Simulation summary

formula	symmetry	method	remark	ΔH$_{f}$ [eV atom⁻¹]
orthorhombic ZnHf$_{2}$O$_{5}$	Cmcm	LAK	doubtful: it includes the strain energy of another functional's geometry	-3.35